Computed values

PbCd2ZnSe4 [Cm], (010) surface, 4.2 Å film / HSE06 / surface energy: 0.1 J/m2
Sr2CdO3 [P-3m1], (10-10) surface, 12.3 Å film / SCAN+rVV10 (remark: doubtful: it includes the strain energy of another functional's geometry) / surface energy: 1.6 J/m2